Computed values

When NiMg₃₀YO₃₂ [P4/mmm] is calculated with r2SCAN+U, the volume is 10 Å³ per atom.
When NaSmS2 [R-3m] is calculated with HSEsol, the formation energy is -2.0 eV per atom.
When BaIn [Cmcm] is calculated with G0W0 from r2SCAN, the lifetime of electrons at 2 eV by G0W0 is 6.71 fs, the inelastic mean free path of electrons at 2 eV by G0W0 is 2.2 nm, the inelastic mean free path of electrons at 5 eV by G0W0 is 0.6 nm, the lifetime of holes at 2 eV by G0W0 is 3.3 fs and the inelastic mean free path of holes at 2 eV by G0W0 is 1.3 nm.
We ran r2SCAN+rVV10 on the (112̄0) face of Zn₄TeSe₃ [R3m] and found that its ionization energy is 5.6 eV.
When the (010) face of PdNb₃ [Cmmm] is calculated with DFT-r2SCAN, the work function is 4.3 eV.
We ran AMSET without the carriers' screening of phonons (r2SCAN's bands fitted to HSE06's, with spin-orbit coupling) on PbLi₂GeS₄ [I4̄2m] (temperature: 600, bands: hse06, carriers: holes, doping: 19) and found that its Seebeck coefficient with 10¹⁹ holes per cm³ at 600 K by AMSET is 497 μV/K, its peak power factor with holes at 600 K by AMSET is 10.9 μW/(cm K²), its peak power factor with holes at 600 K by AMSET along the best axis is 13.1 μW/(cm K²), its ratio of the best axis's peak power factor with holes at 600 K by AMSET to the worst axis's at that doping is 2.0 and its peak figure of merit with holes at 600 K for an assumed lattice is 0.52.
When TiAgF₆ [P1̄] is calculated with HSE06 with independent particles, at long wavelengths, the long-wave birefringence by independent particles on HSE06's bands is 0.080 and the long-wave refractive index by independent particles on HSE06's bands is 1.57.
We ran PBEsol, harmonic on Ir₃Ge₇ [Im3̄m] (element: Ge) and found that its lowest optical phonon at Γ (negative if imaginary) by PBEsol is 75 cm⁻¹, its highest phonon at Γ without the LO shift by PBEsol is 283 cm⁻¹, its lowest phonon among the waves that double the cell (negative if imaginary) by PBEsol is 66 cm⁻¹, its most imaginary phonon (negative, or 0 if there is none) by PBEsol is 0 cm⁻¹, its top of the phonon spectrum by PBEsol is 283 cm⁻¹ and its mean phonon frequency by PBEsol is 169 cm⁻¹.
When AlTa3O9 [Pmc21] is calculated with HSE06, with a core hole, the range of the O 1s binding energies over the sites in HSE06 is 1.70 eV.
When AsTeS₃ [P2₁/m] is calculated with r2SCAN+rVV10, the magnetic moment is 0.0 μB per atom.
We ran r2SCAN+rVV10 on Nb₅Se₈ [C2/m] and found that its largest atomic moment is 0.88 μB, its magnetisation is 0.00 T, its size of the spin polarisation at Fermi level is 0.00 % and its lead of parallel spins over the best other order is -74 meV per magnetic atom.
When K₂Sb₄S₇ [C2/c] is calculated with DFT-r2SCAN, the calculated Kane energy of the transition across the least direct gap is 0.00 eV.